First-principles data

According to ωB97M-V//ωB97X-D3(BJ), gaseous ZnEtI (name: ethyliodozinc) has a I 5p share of the orbital emptied by vertical ionization of 98 % and a root-mean-square radius of the orbital emptied by vertical ionization of 1.5 Å.

According to ωB97M-V//ωB97X-D3(BJ), gaseous FeI(CO) (name: carbonyliodoiron) has a I 5p share of the orbital emptied by vertical ionization of 44 %, a Fe 3d share of the orbital emptied by vertical ionization of 43 %, a C 2p share of the orbital emptied by vertical ionization of 7 %, a O 2p share of the orbital emptied by vertical ionization of 5 % and a root-mean-square radius of the orbital emptied by vertical ionization of 2.0 Å.

At the ωB97M-V//ωB97X-D3(BJ) level, gaseous SiF2I2 (name: difluorodiiodosilane) shows a I 5p share of the orbital emptied by vertical ionization of 99 % and a root-mean-square radius of the orbital emptied by vertical ionization of 2.5 Å.

According to ωB97M-V//ωB97X-D3(BJ), gaseous CClBrI2 (name: bromochlorodiiodomethane) has a I 5p share of the orbital emptied by vertical ionization of 96 % and a root-mean-square radius of the orbital emptied by vertical ionization of 2.3 Å.

According to ωB97M-V//ωB97X-D3(BJ), gaseous GaCl2I (name: dichloroiodogallium) has a I 5p share of the orbital emptied by vertical ionization of 93 %, a Cl 3p share of the orbital emptied by vertical ionization of 5 % and a root-mean-square radius of the orbital emptied by vertical ionization of 1.6 Å.

At the ωB97M-V//ωB97X-D3(BJ) level, gaseous CFCl2I (name: dichlorofluoroiodomethane) shows a I 5p share of the orbital emptied by vertical ionization of 89 %, a Cl 3p share of the orbital emptied by vertical ionization of 10 % and a root-mean-square radius of the orbital emptied by vertical ionization of 1.7 Å.

At the ωB97M-V//ωB97X-D3(BJ) level, gaseous IrI4 (name: iridium tetraiodide) (remark: spin-contaminated) shows a I 5p share of the orbital emptied by vertical ionization of 60 %, a Ir 5d share of the orbital emptied by vertical ionization of 38 % and a root-mean-square radius of the orbital emptied by vertical ionization of 2.4 Å.

At the ωB97M-V//ωB97X-D3(BJ) level, gaseous SnBrI3 (name: bromotriiodotin) shows a I 5p share of the orbital emptied by vertical ionization of 99 % and a root-mean-square radius of the orbital emptied by vertical ionization of 2.2 Å.

According to ωB97M-V//ωB97X-D3(BJ), gaseous GeMe3I (name: iodotrimethylgermane) has a I 5p share of the orbital emptied by vertical ionization of 91 %, a C 2p share of the orbital emptied by vertical ionization of 6 % and a root-mean-square radius of the orbital emptied by vertical ionization of 1.7 Å.

At the ωB97M-V//ωB97X-D3(BJ) level, gaseous GeBrI (name: bromoiodogermylene) shows a I 5p share of the orbital emptied by vertical ionization of 56 %, a Br 4p share of the orbital emptied by vertical ionization of 15 %, a Ge 4s share of the orbital emptied by vertical ionization of 13 %, a Ge 4p share of the orbital emptied by vertical ionization of 13 % and a root-mean-square radius of the orbital emptied by vertical ionization of 2.2 Å.

At the ωB97M-V//ωB97X-D3(BJ) level, gaseous CClI3 (name: chlorotriiodomethane) shows a I 5p share of the orbital emptied by vertical ionization of 100 % and a root-mean-square radius of the orbital emptied by vertical ionization of 2.5 Å.

At the ωB97M-V//ωB97X-D3(BJ) level, gaseous ZnI2 (name: zinc diiodide) shows a I 5p share of the orbital emptied by vertical ionization of 98 % and a root-mean-square radius of the orbital emptied by vertical ionization of 2.0 Å.